{"compound": "K2CuAgHf2Se6", "space_group": "Amm2", "method": "rev-vdW-DF2", "mean atomic volume [Å³ per atom]": 24.2}
{"compound": "As4CdGe2Mn", "space_group": "I-4", "method": "r2SCAN", "mean atomic volume [Å³ per atom]": 24.5}
{"compound": "CoNi2Pt3Si3", "space_group": "Imm2", "system": "ε = +1.5% along [001], all other strain components zero", "method": "HSE06", "calculated electronic band gap [eV]": 0.00}
{"compound": "C2Cl2FNS", "space_group": "P2_12_12_1", "method": "LDA", "remark": "doubtful: the differences between the cells may be largely numerical noise or rounding", "electron band mass [m_e]": 3.11}
{"compound": "CoGeLa", "space_group": "P4/nmm", "system": "same cell size and shape as LaCoSi", "method": "PBEsol+DMFT", "max. long-lived d moment (PM state) [μ_B]": 0.303, "maximum equal-time d-shell moment [μ_B]": 1.435, "mass enhancement m*/m": 1.439}
{"compound": "cadmium tin diarsenide (CdSnAs2)", "space_group": "Amm2", "method": "PBEsol", "density of electronic states g(E) within roughly 0.4 eV on either side of the Fermi level [states/eV per atom]": 0.206}
{"compound": "CSr3", "space_group": "Cmme", "method": "r2SCAN", "unit cell dimension a [Å]": 6.845, "unit-cell parameter b [Å]": 21.81, "lattice constant c [Å]": 3.966, "crystal density [g/cc]": 3.083, "mean nearest-neighbor separation [Å]": 2.932, "shortest Sr–neighbor distance in the first coordination shell [Å]": 2.604}
{"compound": "S8TaTiVZr", "space_group": "P2/m", "method": "HSE06+D3(BJ)", "maximum site-projected spin moment [μ_B]": 1.824}
{"compound": "Mn2Se4Sn", "space_group": "I-42m", "method": "r2SCAN", "remark": "doubtful", "hole effective mass (harmonic mean over directions) [m_e]": 1.227}
{"compound": "LiNaS2Zn", "space_group": "P3m1", "system": "(0001) in-plane biaxial strain of +0.75%", "method": "BLYP+D3", "mean atomic volume [Å³ per atom]": 18.4}
{"compound": "Ag3CoTi4", "space_group": "P4/mmm", "method": "LDA", "remark": "doubtful: it includes the strain energy of another functional's geometry", "E_form [eV atom⁻¹]": -0.04}
{"compound": "LuOSi", "space_group": "R-3m", "method": "optB88-vdW", "E_form [eV atom⁻¹]": -2.33}
{"compound": "Cu4Ti", "space_group": "I4/m", "system": "(001) in-plane biaxial strain of +3%", "method": "PET-OMat-S (machine-learned potential)", "elastic strain energy [meV atom⁻¹]": 5.625, "average in-plane stress (σ_xx + σ_yy)/2 (tensile > 0) [GPa]": 2.098}
{"compound": "Mg2Ni", "space_group": "Fm-3m", "method": "PBEsol", "density of electronic states g(E) within roughly 0.2 eV on either side of the Fermi level [states/eV per atom]": 0.387, "average v_F [10⁵ m/s]": 7.659, "relative energy vs. the P6222 polymorph [meV atom⁻¹]": 244.8}
{"compound": "Cu3F3O3Te", "space_group": "R3", "method": "PBEsol+D3(BJ)", "remark": "doubtful: it includes the strain energy of another functional's geometry", "E_form [eV atom⁻¹]": -1.03}
{"compound": "P8SiSn3Zn4", "space_group": "C2", "system": "(001) in-plane biaxial strain of +1.2%", "method": "HSE06", "calculated direct gap E_g,dir [eV]": 1.903, "elastic strain energy [meV atom⁻¹]": 3.004, "average in-plane stress (σ_xx + σ_yy)/2 (tensile > 0) [GPa]": 1.912}
{"compound": "ZnSiO3", "space_group": "R32", "method": "PBEsol", "E_form [eV atom⁻¹]": -2.18, "experimental value": "ZnSiO3 (phase not stated): formation enthalpy -1260 kJ/mol (298 K)"}
{"compound": "C4H4N6Te5", "space_group": "P2_1/c", "method": "MS-B86bl", "hole effective mass (harmonic mean over directions) [m_e]": 2.355}
{"compound": "TlVBr6", "space_group": "F-43m", "method": "HSEsol", "calculated direct gap E_g,dir [eV]": 1.206, "median optical transition energy [eV]": 2.671}
{"compound": "Mg4Pt2SrY", "space_group": "Amm2", "system": "uniaxial [100] strain of +2%", "method": "r2SCAN", "calculated electronic band gap [eV]": 0.00}
{"compound": "zinc tantalate (ZnTa2O6)", "space_group": "P4_2/mnm", "method": "HSE06", "E_form [eV atom⁻¹]": -2.67}
{"compound": "As3B2Ga2N", "space_group": "Amm2", "method": "r2SCAN", "unit cell dimension a [Å]": 3.468, "unit-cell parameter b [Å]": 7.000, "lattice constant c [Å]": 10.20, "crystal density [g/cc]": 5.361, "mean nearest-neighbor separation [Å]": 2.016}
{"compound": "CoNiSi2W2", "space_group": "R-3m", "method": "MGGAC", "density of electronic states g(E) within roughly 0.2 eV on either side of the Fermi level [states/eV per atom]": 0.716}
{"compound": "Hf4Se5Te5W", "space_group": "P3m1", "method": "rev-vdW-DF2", "remark": "doubtful: the average over energy may be far from the value at the Fermi level itself, and can even change the other way", "density of electronic states g(E) within roughly 0.4 eV on either side of the Fermi level [states/eV per atom]": 0.352}